First-principles data

Q: What does vdW-DF-cx give for a sheet of PbO (P63mc) (4 layers)?
A: The directional harmonic mean hole mass ⟨1/mh*⟩⁻¹ is 2.571 mₑ.

Q: What does DFT (LDA) give for a 2D sheet of TeS2 (No. 5) (4-layer stack)?
A: The directional harmonic mean hole mass ⟨1/mh*⟩⁻¹ is 0.866 mₑ.

Q: What does r2SCAN+D3(BJ) give for a 2D sheet of CdBr2 (No. 166) (3-layer stack) (remark: doubtful)?
A: The directional harmonic mean hole mass ⟨1/mh*⟩⁻¹ is 0.941 mₑ.

Q: What does DFT-r2SCAN give for Hg2Zn3CdS2Se4 (P1)?
A: The directional harmonic mean hole mass ⟨1/mh*⟩⁻¹ is 0.229 mₑ, the GH is 21.62 GPa, the VRH-averaged elastic modulus E is 57.94 GPa, the energy relative to the composition-weighted average of HgZn2SSe2 and HgCd2SSe2 in their Cm forms is 2.474 meV per atom, the ν (Hill average) is 0.340 and the polycrystalline longitudinal elastic wave velocity vl is 3.815 km/s.

Q: What does DFT-r2SCAN give for CaMg2S3 (No. 164)?
A: The directional harmonic mean hole mass ⟨1/mh*⟩⁻¹ is 0.558 mₑ.

Q: What does DFT-r2SCAN give for LaTaN2O (No. 57)?
A: The directional harmonic mean hole mass ⟨1/mh*⟩⁻¹ is 2.350 mₑ.

Task: estimate the DFT-r2SCAN result for Zr2N2O (No. 139) (remark: doubtful).
Answer: directional harmonic mean hole mass ⟨1/mh*⟩⁻¹ 0.755 mₑ

Task: estimate the DFT-PBEsol result for Na4In4AsP3 (No. 1).
Answer: directional harmonic mean hole mass ⟨1/mh*⟩⁻¹ 0.469 mₑ, GH 15.02 GPa, VRH-averaged elastic modulus E 39.16 GPa, Γ-point frequency of the computational cell's topmost phonon branch 282.4 cm^-1, energy relative to the composition-weighted average of NaInP and NaInAs in their C2/m forms 1.087 meV per atom and ν (Hill average) 0.304

Task: estimate the DFT (LDA) result for K8Au4P2BiSb (No. 44) (remark: doubtful).
Answer: directional harmonic mean hole mass ⟨1/mh*⟩⁻¹ 1.031 mₑ

Q: What does DFT-r2SCAN give for Ba2SH2 (No. 164)?
A: The directional harmonic mean hole mass ⟨1/mh*⟩⁻¹ is 0.721 mₑ.

Task: estimate the mBEEF result for Fr2Zn2Te3 (No. 12) (remark: doubtful).
Answer: directional harmonic mean hole mass ⟨1/mh*⟩⁻¹ 1.044 mₑ

Q: What does DFT-PBEsol give for Fr2Sb3 (Fmmm) (remark: doubtful: the gap is so narrow that the bands may be inverted)?
A: The directional harmonic mean hole mass ⟨1/mh*⟩⁻¹ is 0.372 mₑ.